The (010) facet of IrTi3 (space group Immm, no. 71) (8.8 Å slab) was studied in r²SCAN, where its density of states within about 0.2 eV of the Fermi level equals 1.212 states/eV per atom. Within HSE, the (010) facet of NiFe5 (space group C2/m, no. 12) (3.6 Å slab) (remark: not the ground state) is found to have a density of states within about 0.2 eV of the Fermi level of 0.217 states/eV per atom, a spin polarisation near the Fermi level of 3.65 % and a largest spin moment on one atom of 3.244 μB. The (110) facet of W5Ta4Ti (space group P4/mmm, no. 123) (4.5 Å slab) was studied in HSE (remark: doubtful), where its density of states within about 0.2 eV of the Fermi level equals 1.068 states/eV per atom. Within HSEsol, the (110) facet of Pt2YCa (space group Fm-3m, no. 225) (4.9 Å slab) (remark: doubtful) is found to have a density of states within about 0.2 eV of the Fermi level of 0.510 states/eV per atom. Within HSE, the (11-20) facet of Ga4Pd2RhBa (space group R-3m, no. 166) (6.4 Å slab) is found to have a density of states within about 0.2 eV of the Fermi level of 0.423 states/eV per atom. The (110) surface of Rh4Pt (space group I4/m) (8.5 Å film) was studied in LDA, where its density of states within about 0.2 eV of the Fermi level equals 1.691 states/eV per atom. The (11-20) facet of ZnAgHf (space group P-6m2, no. 187) (11.3 Å slab) was studied in r²SCAN, where its density of states within about 0.2 eV of the Fermi level equals 0.834 states/eV per atom. Within r2SCAN+rVV10, NiZrGe (space group P63mc, no. 186) is found to have a density of states within about 0.2 eV of the Fermi level of 0.248 states/eV per atom. The (010) facet of Ga4PdPtSc2 (space group Amm2, no. 38) (10.6 Å slab) was studied in HSE, where its density of states within about 0.2 eV of the Fermi level equals 0.409 states/eV per atom. ReW2S3Se3 (space group Cm, no. 8) was studied in rVV10, where its density of states within about 0.2 eV of the Fermi level equals 0.552 states/eV per atom. The (11-20) facet of Al2TbSi2 (space group P-3m1, no. 164) (4.2 Å slab) was studied in GGA-PBEsol, where its density of states within about 0.2 eV of the Fermi level equals 1.782 states/eV per atom, its spin polarisation near the Fermi level equals -78.14 % and its largest spin moment on one atom equals 5.784 μB. Within GGA-PBEsol, the (100) facet of IrSr2O3 (space group Immm, no. 71) (3.6 Å slab) is found to have a density of states within about 0.2 eV of the Fermi level of 0.463 states/eV per atom. A (110) film of PtNb4Ta5 (slab thickness ca. 9 Å, Miller indices {110} in the underlying cubic lattice, V substitution at the outermost Nb positions) was studied in HSE, where its density of states within about 0.2 eV of the Fermi level equals 0.809 states/eV per atom. The (10-10) facet of InPd2Ti (space group P63/mmc, no. 194) (11.4 Å slab) was studied in HSE, where its density of states within about 0.2 eV of the Fermi level equals 0.420 states/eV per atom. Within HSE12, the (010) facet of ScYGe2 (space group Pmc21, no. 26) (5.6 Å slab) is found to have a density of states within about 0.2 eV of the Fermi level of 0.623 states/eV per atom. A (110) film of iron monosilicide (FeSi) (~14 Å thick, outermost Fe replaced by Mn) was studied in r²SCAN, where its density of states within about 0.2 eV of the Fermi level equals 0.204 states/eV per atom, its spin polarisation near the Fermi level equals -6.52 % and its largest spin moment on one atom equals 2.657 μB. The (001) facet of GaNb (space group I41/amd, no. 141) (19.7 Å slab) was studied in r2SCAN+D3(BJ)-ATM, where its density of states within about 0.2 eV of the Fermi level equals 0.521 states/eV per atom. Within r²SCAN, the (11-20) facet of Rh4TiMg3 (space group R-3m, no. 166) (6.5 Å slab) is found to have a density of states within about 0.2 eV of the Fermi level of 0.488 states/eV per atom. The (100) surface of TaPd8 (space group I4/mmm) (4.1 Å film) was studied in BLYP, where its density of states within about 0.2 eV of the Fermi level equals 1.234 states/eV per atom. Within r2SCAN+D3(BJ)-ATM+SOC, the (100) facet of Ti2HfN2 (space group Immm, no. 71) (7.7 Å slab) is found to have a density of states within about 0.2 eV of the Fermi level of 0.796 states/eV per atom. Within HSE, the (001) surface of ZrPdIn2 (space group Cmcm) (13.9 Å film) is found to have a density of states within about 0.2 eV of the Fermi level of 0.404 states/eV per atom. Within rVV10, a sheet of NbAsSe5 (space group P21/m, no. 11) (thickness 1 layer) is found to have a density of states within about 0.2 eV of the Fermi level of 0.427 states/eV per atom. A (001) film of CuNi (~12 Å thick, outermost Cu replaced by Ag) was studied in GGA-PBEsol, where its density of states within about 0.2 eV of the Fermi level equals 1.322 states/eV per atom, its spin polarisation near the Fermi level equals -53.53 % and its largest spin moment on one atom equals 0.418 μB. CuAuSrSi2 (space group I-4m2, no. 119) was studied in vdW-DF3-opt2, where its density of states within about 0.2 eV of the Fermi level equals 0.314 states/eV per atom. Within r2SCAN+D3(BJ), the (110) facet of Heusler AlAu2Sc (9.2 Å slab) is found to have a density of states within about 0.2 eV of the Fermi level of 0.452 states/eV per atom. Within r²SCAN, the (110) facet of Al2FeSc (space group P4/mmm, no. 123) (6.2 Å slab) is found to have a density of states within about 0.2 eV of the Fermi level of 0.644 states/eV per atom and a largest spin moment on one atom of 2.569 μB. The (100) facet of BiAg2BaAs (space group P4/nmm, no. 129) (9.4 Å slab) was studied in TM, where its density of states within about 0.2 eV of the Fermi level equals 0.379 states/eV per atom. Within HSE12s, the (110) facet of Ni4Ti (space group I4/m, no. 87) (4.0 Å slab) is found to have a density of states within about 0.2 eV of the Fermi level of 0.483 states/eV per atom. Within r²SCAN, the (10-10) surface of Ni2CuIn2 (space group P-3m1) (14.3 Å film) is found to have a density of states within about 0.2 eV of the Fermi level of 0.560 states/eV per atom. The (110) facet of Zn3Au4Ni (space group P4/mmm, no. 123) (8.8 Å slab) was studied in SOGGA (remark: doubtful), where its density of states within about 0.2 eV of the Fermi level equals 0.409 states/eV per atom. The (010) facet of alpha-niobium subcarbide (space group Pnma, no. 62) (9.2 Å slab) was studied in SCAN+rVV10, where its density of states within about 0.2 eV of the Fermi level equals 0.520 states/eV per atom. Within HISS, CoRh (space group P4/mmm, no. 123) is found to have a density of states within about 0.2 eV of the Fermi level of 0.382 states/eV per atom, a spin polarisation near the Fermi level of -51.21 % and a largest spin moment on one atom of 2.212 μB.